Computed values

1. FeIr2(11-20) surface [No. 164], film 5.3 angstroms in thickness: GGA-PBEsol work function 4.92 eV
2. RuTa2 [No. 63], neutral ruthenium vacancy defect, ruthenium-rich, 36 atoms/cell: r2SCAN+SOC (remark: doubtful: it includes the strain energy of another functional's geometry) formation energy 2.60 eV
3. LaRhScSi2 [No. 119], aluminum on the silicon site, sublattice concentration 1/10: BLYP density of states within about 0.4 eV of the Fermi level 0.455 states/eV per atom
4. Al6PtRh5 [No. 12], germanium on the aluminum site (next to 6 Al, 2 Pt and 6 Rh), sublattice concentration 1/18: HSE density of states within about 0.4 eV of the Fermi level 0.210 states/eV per atom
5. Cl2LiRb(100) surface [No. 63], film 8.2 angstroms in thickness: HSE calculated band gap 5.88 eV
6. SiSn [Pm]: r²SCAN calculated gap between filled and empty levels 0.000 eV
7. Ag4AlAu5(110) surface [No. 123], film 4.2 angstroms in thickness: GGA-PBEsol density of states within about 0.2 eV of the Fermi level 0.341 states/eV per atom
8. MoNb14Ta [No. 123], neutral molybdenum on the niobium site (site 4 of 5), 32-site supercell, all Δμ = 0 relative to the elemental phases: r2SCAN+SOC (remark: doubtful: it includes the strain energy of another functional's geometry) formation energy -0.25 eV
9. Cr2NRh [No. 160]: GGA-PBEsol calculated band gap 0.00 eV
10. Hf2NiPdSi2 [No. 160]: GGA-PBEsol bulk modulus 161 GPa
11. AlNbO4 [P2/c]: GGA-PBEsol volume 10.0 Å³ per atom
12. CrClBr2 [C2/m], sheet, 2 layers: PBEsol+DMFT largest lasting moment of a d shell in the paramagnet 3.115 μB, largest instantaneous moment of a d shell 3.287 μB
13. Al5CuRu4 [No. 83]: SevenNet-0 (machine-learned potential) lowest optical phonon at the zone centre (negative if imaginary) 95.18 cm⁻¹
14. NiPbTh [No. 216]: LDA (remark: doubtful: the gap is so narrow that the bands may be inverted) hole mass (harmonic mean over directions) 0.295 m_e
15. S7SeTa4 [No. 160]: r²SCAN (remark: doubtful: it includes the strain energy of another functional's geometry) energy of mixing from TaSe2 and TaS2 in the R-3m structure 0.369 meV/atom
16. Mo2Zn, thin (10-10)-oriented layer, parent-cubic {211} orientation, thickness of about 12 Å, with replacement of the outermost molybdenum by niobium: r²SCAN density of states within about 0.2 eV of the Fermi level 0.569 states/eV per atom, spin polarisation near the Fermi level 19.77 %, largest spin moment on one atom 0.235 μB
17. wurtzite-derived GeMgN2, beryllium on the germanium site, sublattice concentration 1/8: MACE-MPA-0 (machine-learned potential) substitution energy 1.97 eV
18. AsIn4NP2 [No. 38], neutral arsenic vacancy defect, 32-site supercell, all Δμ = 0 relative to the elemental phases: MACE-MPA-0 (machine-learned potential) formation energy 1.24 eV
19. Ca4CoIrRu2Sn8 [No. 8]: r²SCAN mean distance from Ir to its 9 nearest neighbours 2.889 Å, mean distance from Co to its 9 nearest neighbours 2.832 Å
20. Hf5Se7Te3 [No. 156], neutral tellurium vacancy defect (site 1 of 3), 45-atom supercell: HSE06+D3(BJ) density of states within about 0.4 eV of the Fermi level 0.244 states/eV per atom
21. Au2BaMgZn, thin (100)-oriented layer, with a thickness of about 9 Å: HISS work function 3.37 eV
22. AlO4W [No. 12], selenium on the tungsten site, sublattice concentration 1/6: GGA-PBEsol substitution energy 5.16 eV
23. NbSbTa2 [No. 131], neutral tantalum on the antimony site, 32-atom supercell: GGA-PBEsol density of states within about 0.4 eV of the Fermi level 0.670 states/eV per atom
24. FrH2Na [No. 129], neutral sodium vacancy defect, 32-site supercell, all Δμ = 0 relative to the elemental phases: r²SCAN (remark: doubtful: the cell's symmetry or starting geometry may have kept it from a lower structure) formation energy 2.99 eV
25. B4Nb3Ti [No. 25], sulfur on the boron site (site 4 of 4), sublattice concentration 1/16: HSE substitution energy 0.71 eV
26. Ag2ZnIn [I4/mmm]: LDA density of states within about 0.2 eV of the Fermi level 0.286 states/eV per atom, mean Fermi velocity 11.13 10⁵ m/s
27. ScInTe3 [Cc], Lu substituting for Sc, 1 in 6: r²SCAN (remark: doubtful: it includes the strain energy of another functional's geometry) substitution energy -0.27 eV
28. AsCuSr(11-20) surface [No. 194], film 6.3 angstroms in thickness: HSE (remark: doubtful: this k-mesh is coarse for a metal) ionization energy 4.09 eV
29. Pb2S3SeSn2(10-10) surface [No. 166], film 6.0 angstroms in thickness: r²SCAN work function 4.31 eV
30. Rb2S4ScY(11-20) surface [No. 164], film 5.9 angstroms in thickness: BEEF-vdW ionization energy 4.32 eV
31. CaCu6Mg6 [No. 12], neutral copper vacancy defect (site 2 of 2), 26-site supercell, all Δμ = 0 relative to the elemental phases: GGA-PBEsol formation energy 1.18 eV
32. chalcopyrite AgAlSe2 [No. 122], chromium on the silver site, sublattice concentration 1/10: r²SCAN net spin moment of the cell 5 μB, largest spin moment on one atom 4.153 μB